{"compound": "BaSr2Zn", "space_group": "#139", "method": "HISS", "calculated electronic band gap [eV]": 0.00}
{"compound": "LiLa2C3O9F", "space_group": "P-6m2", "method": "RS-DDH", "calculated electronic band gap [eV]": 7.43}
{"compound": "SrPt3Sn2", "space_group": "#191", "method": "r²SCAN", "calculated electronic band gap [eV]": 0.00}
{"compound": "Ti2VMoSi4", "space_group": "#25", "method": "WC", "calculated electronic band gap [eV]": 0.00}
{"compound": "HgZn2CdSSe3", "space_group": "Cm", "system": "-1.5% biaxial strain in the (001) plane", "method": "r2SCANh", "calculated electronic band gap [eV]": 1.31}
{"compound": "Cd5MgS4Se2", "space_group": "#164", "method": "r²SCAN", "calculated electronic band gap [eV]": 0.33}
{"compound": "LuTiGe", "space_group": "#129", "method": "WC", "calculated electronic band gap [eV]": 0.00}
{"compound": "Ga8PAs6Sb", "space_group": "R3m", "method": "HSE06", "calculated electronic band gap [eV]": 0.51}